DFT results

* Fr2MoOCl5 [#107]: HSE06 highest spin moment of any atom 0.484 μB
* Co2RuNiCu3 [#38]: r2SCAN (remark: doubtful) volume per atom 12 Å^3/atom
* ZrPtCuAl [F-43m], neutral Al vacancy, 32-atom cell: PBEsol electronic density of states near the Fermi level (within about 0.4 eV) 0.478 states/eV per atom
* MgNi2In4(11-20) surface [#166], t_film = 10.7 Å: r2SCAN theoretical electronic band gap 0.0 eV
* ordered Hf0.5Zr0.375Ti0.125 [#31]: r2SCAN length of lattice vector a 10.08 angstrom, lattice parameter b 6.373 angstrom, unit-cell parameter c 5.525 angstrom
* AlB3PAs3 [#6], neutral P antisite on the Al site, periodic cell with 32 atoms: LDA electronic density of states near the Fermi level (within about 0.4 eV) 0.095 states/eV per atom
* Ba2MgS2I2(100) surface [#139], t_film = 5.0 Å: r2SCAN E_surf 0.4 J m-2
* Zr3NiCu2Al3 [#157], Fe-on-Cu substitution, 1 out of 6: r2SCAN electronic density of states near the Fermi level (within about 0.4 eV) 0.577 states/eV per atom
* InAlTe3(010) surface [#9], t_film = 12.9 Å: TASK E_vac − E_VBM 5.3 eV
* CaY8 [#139]: PBEsol lowest zone-center optical phonon frequency (negative if imaginary) 96.01 cm-1
* RbNaCdO2 [C2/c]: evGW@r²SCAN theoretical electronic band gap 3.3 eV
* Sc5AsSe4 [#71]: PET-OMAD-S (machine-learned potential) (remark: without LO-TO splitting) maximum zone-center phonon frequency (no LO-TO splitting) 259 cm-1
* Ti3Fe2Zn [#123]: PBEsol+DMFT largest long-lived d-shell local moment in the paramagnetic state 0.176 μB, maximum instantaneous local moment of a d shell 1.686 μB, mass enhancement factor 1.280
* Sr2RuCuO6 [#146]: PBEsol+DMFT largest long-lived d-shell local moment in the paramagnetic state 1.526 μB, maximum instantaneous local moment of a d shell 2.185 μB
* MgScCrS4 [#74], neutral Sc antisite on the Mg site, 28-atom cell, μ_i = μ_i(pure element): HSE06 (remark: doubtful: it includes the strain energy of another functional's geometry) defect formation energy -0.4 eV
* magnesium aluminum oxide (MgAl2O4) [#63], P-on-O substitution (next to 2 Al and 2 Mg), 1 out of 40: PBEsol substitution energy E_sub 9.4 eV